Simulation summary

According to optB88-vdW//r2SCAN+rVV10, the reaction [C2H5O]* + MoO2Cl2 → Cl* + [C2H5O]MoO2Cl at a full inhibitor layer of ethanol (bound by EtOH + OH* → C2H5O* + H2O; 4.7 per nm²), less one molecule per cell, on amorphous Ta2O5 surface bearing 4.7 OH groups per nm² (A = 1.27 nm² per cell) (remark: not checked against measurements; one patch of a glass that a learned potential made; the slab has a lower form) has an E(separated products) − E(separated reactants) of 0.18 eV.
At the optB88-vdW//rev-vdW-DF2 level, the reaction Rh(C2H4)2(Cp)* + O* → Rh(C2H4)2* + cyclo[CH(O)CHCHCHCH]* on Rh(111) (remark: this method puts whole depositions too far uphill) shows a reaction energy with each species adsorbed separately of -0.90 eV.
At the r2SCAN+rVV10//rev-vdW-DF2 level, CCC(CH2)CO* dissociation into CH2CCC* and CO* on Ru(10-15) (remark: not checked against measurements) shows a reaction energy with each species adsorbed separately of -0.46 eV.
According to optB88-vdW//rev-vdW-DF2, the step in which adsorbed CH3CN and adsorbed O react to give adsorbed CH2CN and adsorbed OH on Cu(111) (remark: not checked against measurements) has a reaction energy with each species adsorbed separately of 0.02 eV.